Simulation summary

C₁₆H₁₂Ag₂N₈ (P1̄), conduction-band electrons / HSE06 + SOC (remark: The electrons are so heavy that they may hop rather than move in bands, which the calculation assumes) / maximum PF/τ at 300 K: 2.9 ×10¹⁰ W/(m K² s) / maximum PF/τ at 600 K: 2.0 ×10¹⁰ W/(m K² s) / maximum PF/τ at 900 K: 1.4 ×10¹⁰ W/(m K² s)
ordered Hg₀.₄Cd₀.₄Zn₀.₂Te (I4̄m2), hole-type charge carriers / r2SCAN + SOC (remark: The undoped crystal's own electrons and holes change the coefficient by 10 μV/K or more up to 10¹⁹ per cm³ at 600 K and up to 10¹⁹ at 900 K, and the second set's often at heavier doping and lower temperature too. Those values, of which some even have their sign reversed, hang on the gap, and on giving electrons and holes the same relaxation time. r2SCAN usually makes a gap too narrow. HSE06 gives these bands a gap of 0.60 eV) / maximum PF/τ at 300 K: 4.3 ×10¹⁰ W/(m K² s) / maximum PF/τ at 600 K: 11 ×10¹⁰ W/(m K² s) / maximum PF/τ at 900 K: 21 ×10¹⁰ W/(m K² s)
ordered Mg₀.₇₅Zn₀.₂₅S (P4̄3m), conduction-band electrons / r2SCAN + SOC / maximum PF/τ at 300 K: 2.1 ×10¹⁰ W/(m K² s) / maximum PF/τ at 600 K: 7.1 ×10¹⁰ W/(m K² s) / maximum PF/τ at 900 K: 20 ×10¹⁰ W/(m K² s)
NaCuTe (P4/nmm), hole-type charge carriers / r2SCAN + SOC / maximum PF/τ at 300 K with a Seebeck coefficient of at least 100 μV/K in magnitude: 5.9 ×10¹⁰ W/(m K² s)
Zn₄P₆N₁₂Se (I4̄3m), hole-type charge carriers / HSE06 + SOC / maximum PF/τ at 300 K: 22 ×10¹⁰ W/(m K² s) / maximum PF/τ at 600 K: 30 ×10¹⁰ W/(m K² s) / maximum PF/τ at 900 K: 32 ×10¹⁰ W/(m K² s)
RuAsTe (P2₁/c), conduction-band electrons / HSE06 + SOC / maximum PF/τ at 300 K: 20 ×10¹⁰ W/(m K² s) / maximum PF/τ at 600 K: 45 ×10¹⁰ W/(m K² s) / maximum PF/τ at 900 K: 61 ×10¹⁰ W/(m K² s)
ordered InSe₀.₂₅S₀.₇₅ (Pmn2₁), hole-type charge carriers / r2SCAN + SOC (remark: The undoped crystal's own electrons and holes change the coefficient by 10 μV/K or more up to 10¹⁸ per cm³ at 900 K, and the second set's often at heavier doping and lower temperature too. Those values hang on the gap, and on giving electrons and holes the same relaxation time. r2SCAN usually makes a gap too narrow. HSE06 gives these bands a gap of 1.48 eV) / maximum PF/τ at 300 K: 14 ×10¹⁰ W/(m K² s) / maximum PF/τ at 600 K: 23 ×10¹⁰ W/(m K² s) / maximum PF/τ at 900 K: 24 ×10¹⁰ W/(m K² s)
GeNb₂O₆ (Cc), hole-type charge carriers / r2SCAN + SOC / maximum PF/τ at 300 K: 8.4 ×10¹⁰ W/(m K² s) / maximum PF/τ at 600 K: 14 ×10¹⁰ W/(m K² s) / maximum PF/τ at 900 K: 16 ×10¹⁰ W/(m K² s)